Crystal	Case	Method	Remark	Lowest of the three S vibrational frequencies with host atoms fixed [cm⁻¹]	Vibrational wavenumber of S in the frozen host (intermediate of three modes) [cm⁻¹]	Highest of the three normal-mode frequencies of sulfur in a rigid host [cm⁻¹]
one sulfur atom introduced into the amorphous WSi2 structure	in one cell, at the most stable site, with nearby atoms Si 2.32, W 2.37, W 2.43, W 2.56, Si 2.58 Å away	DFT (r2SCAN)	a most stable site has a host atom moved to another place, and a lower one may have been missed; a learned potential made the glass	301	317	375
one sulfur atom introduced into the amorphous Ti35Al15N50 structure	single cell, lowest-energy site, Ti neighbors at 2.32, 2.43, 2.52 and 2.55 Å	DFT (r2SCAN)	a most stable site has a host atom moved to another place, and a lower one may have been missed; a learned potential made the glass	226	259	354